Computed values

Task: estimate the HSE06 on r2SCAN+rVV10 geometries result for Al,F-codoped monoclinic Hf0.5Zr0.5O2 (P21/c) with Al on 6.25% of cation sites and F on 3.12% of anion sites (fully relaxed, single Hf15Zr15Al2O62F2 SQS) (remark: not checked against measurements).
Answer: theoretical VBM–CBM gap (counting any defect levels) 5.5 eV

Task: estimate the DFT (PBEsol) result for zinc blende Al0.67Sc0.33N with C on 4.17% of the anion sites and O on 4.17% of the anion sites (fully relaxed, single Al32Sc16C2N44O2 SQS) (remark: the same calculation in HSE06 missed its lab check).
Answer: theoretical VBM–CBM gap (counting any defect levels) 2.0 eV

Q: What does HSE06 on r2SCAN+rVV10 geometries give for Pca2₁ Hf0.5Zr0.5O2 with 6.25% Sn on the cation sites ((001) film, εxx = εyy = 0%, single SQS cell (Hf15Zr15Sn2O64), lowest unconstrained switching pathway found, 32 f.u. switched)?
A: The theoretical VBM–CBM gap (at the transition state) is 5.4 eV.

Task: estimate the r2SCAN+rVV10 result for a perovskite (BaTiO3)_8 cell with 1 O missing and Er occupying 2 of the Ti positions (energetically preferred among sampled configurations, mechanically free, P1 structure) (remark: not checked against measurements; 4f levels left out).
Answer: theoretical VBM–CBM gap 3.0 eV

Q: What does HSE06 on r2SCAN+rVV10 geometries give for wurtzite ZnO with Y on 12.5% of the cation sites and compensating vacancies on 6.25% of the cation sites (stress-free, one quasi-random Zn39Y6O48 cell, lowest unconstrained path found for polarization reversal in 48 formula units)?
A: The theoretical VBM–CBM gap (at the transition state) is 2.5 eV.

Q: What does DFT (r2SCAN) give for yttrium-doped tetragonal HfO2 (space group P42/nmc) with Y on 12.5% of its cation sites and compensating vacancies on 3.12% of its O sites (Hf28Y4O62 SQS supercell, one configuration, matched to the polar phase's (001) plane at -2% biaxial strain, own lowest-energy orientation) (remark: not checked against measurements; the tetragonal cell is distorted, and is tetragonal only on average)?
A: The theoretical VBM–CBM gap (counting any defect levels) is 4.8 eV.

Q: What does HSE06 on r2SCAN+rVV10 geometries give for monoclinic (P21/c) ZrO2 with La on 6.25% of the cation sites and V on 6.25% of the cation sites (stress-free, one quasi-random Zr28La2V2O64 cell) (remark: not checked against measurements)?
A: The theoretical VBM–CBM gap (counting any defect levels) is 3.5 eV.

Q: What does HSE06 on r2SCAN+rVV10 geometries give for polar orthorhombic ZrO2 (space group 29) with cation-site La at 6.25% and compensating O vacancies on 1.56% of the O sublattice ((111) film with εxx = εyy = 0% in the film plane, one Zr30La2O63 SQS supercell, homogeneous reversal via space group Pbcm, O atoms traversing the cation planes)?
A: The theoretical VBM–CBM gap (at the transition state) is 4.9 eV.

Task: estimate the r2SCAN+rVV10 result for 4-layer GaS with AbbA BccB CbbC AccA stacking (sites labeled bottom to top, uppercase for anions and lowercase for cations) (remark: not checked against measurements).
Answer: theoretical VBM–CBM gap 2.1 eV

Task: estimate the DD-PBE0 on r2SCAN+rVV10 geometries result for perovskite BaTiO3 with 1 Zn_Ti and 2 Ta_Ti substitutions in 8 formula units (lowest-energy arrangement identified, zero stress, space group Cm (No. 8)) (remark: not checked against measurements).
Answer: theoretical VBM–CBM gap 3.6 eV

Task: estimate the DFT-LDA result for WSe2 (N = 6) in the AbA–CaC–BcB–CaC–AbA–BcB stacking order (sites labeled bottom to top, uppercase for anions and lowercase for cations) (remark: not checked against measurements).
Answer: theoretical VBM–CBM gap 0.9 eV

Task: estimate the DFT (PBEsol) result for tetragonal (P42/nmc) HfO2 with Nd on 6.25% of the cation sites and compensating vacancies on 1.56% of the O sites (clamped to the polar phase's (111) plane at -2% biaxial strain, in its own lowest orientation, one quasi-random Hf30Nd2O63 cell) (remark: not checked against measurements; the tetragonal cell is distorted, and is tetragonal only on average; 4f levels left out).
Answer: theoretical VBM–CBM gap (counting any defect levels) 4.1 eV

Q: What does DFT-LDA give for HfO2 in the antipolar Pbca structure, dual-substituted on the cation sublattice with 6.25% La and 6.25% Ta (Hf28La2Ta2O64 SQS supercell, one configuration, matched to the polar phase's (001) plane at 0% biaxial strain, own lowest-energy orientation) (remark: not checked against measurements)?
A: The theoretical VBM–CBM gap (counting any defect levels) is 3.6 eV.

Task: estimate the HSE06 on r2SCAN+rVV10 geometries result for rocksalt-structured Al0.75Sc0.25N with 8.33% of its cation sites taken by Zn and 8.33% by Zr (fully relaxed, single Al28Sc12Zr4Zn4N48 SQS) (remark: this method missed its lab check).
Answer: theoretical VBM–CBM gap (counting any defect levels) 1.6 eV

Q: What does HSE06 on r2SCAN+rVV10 geometries give for tetragonal (P42/nmc) ZrO2 with Al on 12.5% of the cation sites and compensating vacancies on 3.12% of the O sites (clamped to the polar phase's (001) plane at -2% biaxial strain, in its own lowest orientation, one quasi-random Zr28Al4O62 cell) (remark: not checked against measurements; the tetragonal cell is distorted, and is tetragonal only on average)?
A: The theoretical VBM–CBM gap (counting any defect levels) is 5.4 eV.

Q: What does hybrid DFT (HSE06) give for polar orthorhombic (Pca21) ZrO2 with Y on 3.12% of the cation sites, Gd on 3.12% of the cation sites and compensating vacancies on 1.56% of the O sites (stress-free, one quasi-random Zr30YGdO63 cell) (remark: not checked against measurements; 4f levels left out)?
A: The theoretical VBM–CBM gap (counting any defect levels) is 4.9 eV.

Task: estimate the HSE06 on r2SCAN+rVV10 geometries result for Si,Ti-codoped polar orthorhombic ZrO2 (Pca2₁) with 3.12% Si and 3.12% Ti on the cation sites (fully relaxed, one Zr30SiTiO64 SQS, uniform switching through the tetragonal P4_2/nmc structure) (remark: the polar phase is strongly distorted).
Answer: theoretical VBM–CBM gap (at the transition state) 4.9 eV

Q: What does rev-vdW-DF2 give for an antiparallel two-layer stack with HfSe2 below, CdCl2 above and atomic planes ordered AbC AcB from the bottom up (site letters run upward, cations lowercase and anions uppercase, layers constrained to equal in-plane lattice constants) (remark: not checked against measurements)?
A: The theoretical VBM–CBM gap is 0.6 eV.

Q: What does HSE06 on r2SCAN+rVV10 geometries give for Hf0.5Zr0.5O2 (polar orthorhombic, Pca2_1) with Sr on 3.12% of cation sites and O-site vacancies of which 1.56% of O sites are compensating and 1.56% uncompensated (fully relaxed, single Zr16Hf15SrO62 SQS) (remark: not checked against measurements)?
A: The theoretical VBM–CBM gap (counting any defect levels) is 2.3 eV.

Q: What does HSE06 on r2SCAN+rVV10 geometries give for α-PbO2-type TiO2 co-doped with 1 Sb on Ti sites and 1 N on O sites in 16 formula units (energetically preferred among sampled configurations, mechanically free, P1 structure) (remark: not checked against measurements; the α-PbO2-type cell's phonons weren't tested)?
A: The theoretical VBM–CBM gap is 3.3 eV.

Q: What does HSE06 on r2SCAN+rVV10 geometries give for a parallel-stacked MgBr2 (top)/HfSe2 (bottom) bilayer in the AbC AbC configuration (site letters run upward, cations lowercase and anions uppercase, layers constrained to equal in-plane lattice constants) (remark: not checked against measurements)?
A: The theoretical VBM–CBM gap is 1.4 eV.

Q: What does HSE06 on r2SCAN+rVV10 geometries give for anatase TiO2 with 3 Ti replaced by B plus 1 B interstitial per 12 f.u. (energetically preferred among sampled configurations, mechanically free, P1 structure) (remark: not checked against measurements)?
A: The theoretical VBM–CBM gap is 4.2 eV.

Q: What does HSE06 on r2SCAN+rVV10 geometries give for Mg,Nb-codoped polar orthorhombic HfO2 (Pca2₁) with 3.12% Mg and 6.25% Nb on the cation sites (fully relaxed, one Hf29Nb2MgO64 SQS, uniform switching through the tetragonal P4_2/nmc structure)?
A: The theoretical VBM–CBM gap (at the transition state) is 4.9 eV.

Task: estimate the HSE06 on r2SCAN+rVV10 geometries result for magnesium- and molybdenum-codoped wurtzite GaN, with 6.25% and 2.08% of cation sites occupied, respectively (fully relaxed, single Ga44Mg3MoN48 SQS) (remark: this method missed its lab check).
Answer: theoretical VBM–CBM gap (counting any defect levels) 2.0 eV

Task: estimate the DD-PBE0 on r2SCAN+rVV10 geometries result for a (101)-oriented TiO2/ZrO2 superlattice in the rutile structure ((m, n) = (2, 2) cation layers, stress σ = 0, space group P21/c) (remark: not checked against measurements).
Answer: theoretical VBM–CBM gap 3.8 eV

Q: What does HSE06 on r2SCAN+rVV10 geometries give for polar orthorhombic (Pca21) Hf0.5Zr0.5O2 with Y on 12.5% of the cation sites and compensating vacancies on 3.12% of the O sites ((111) film at +2% biaxial strain, one quasi-random Hf14Zr14Y4O62 cell, lowest unconstrained path found for polarization reversal in 32 formula units) (remark: the polar phase is strongly distorted)?
A: The theoretical VBM–CBM gap (at the transition state) is 5.0 eV.

Q: What does HSE06 on r2SCAN+rVV10 geometries give for Ba:Hf0.5Zr0.5O2 in the antipolar Pbca phase, 6.25 cation% Ba, with compensating V_O on 3.12% of O sites (Hf15Zr15Ba2O62 SQS supercell, one configuration, matched to the polar phase's (001) plane at 0% biaxial strain, own lowest-energy orientation) (remark: not checked against measurements)?
A: The theoretical VBM–CBM gap (counting any defect levels) is 5.5 eV.

Task: estimate the DFT-LDA result for ZrO2 in the antipolar Pbca structure, dual-substituted on the cation sublattice with 3.12% Ge and 3.12% Ce (fully relaxed, single Zr30GeCeO64 SQS) (remark: not checked against measurements).
Answer: theoretical VBM–CBM gap (counting any defect levels) 2.2 eV

Q: What does hybrid DFT (HSE06) give for Pca2₁ Hf0.25Zr0.75O2 with 6.25% Si on the cation sites (fully relaxed, single Zr23Hf7Si2O64 SQS) (remark: not checked against measurements; the polar phase is strongly distorted; a more distorted form of the stress-free polar phase is lower)?
A: The theoretical VBM–CBM gap (counting any defect levels) is 5.6 eV.

Q: What does DFT (r2SCAN) give for C-doped antipolar Pbca Hf0.5Zr0.5O2 (3.12% of anion sites) with charge-compensating vacancies on 3.12% of the O sites (fully relaxed, single Hf16Zr16C2O60 SQS) (remark: not checked against measurements)?
A: The theoretical VBM–CBM gap (counting any defect levels) is 2.6 eV.

Q: What does HSE06 on r2SCAN+rVV10 geometries give for lithium- and yttrium-codoped wurtzite ZnO, with 4.17% and 4.17% of cation sites occupied, respectively (zero stress, one Zn44Li2Y2O48 SQS supercell, coherent switching path through the planar layered-hexagonal structure)?
A: The theoretical VBM–CBM gap (at the transition state) is 2.7 eV.

Task: estimate the HSE06 on r2SCAN+rVV10 geometries result for magnesium- and zirconium-codoped wurtzite AlN, with 16.7% and 16.7% of cation sites occupied, respectively ((0001) film, εxx = εyy = +1%, single SQS cell (Al32Mg8Zr8N48), lowest unconstrained switching pathway found, 48 f.u. switched).
Answer: theoretical VBM–CBM gap (at the transition state) 2.9 eV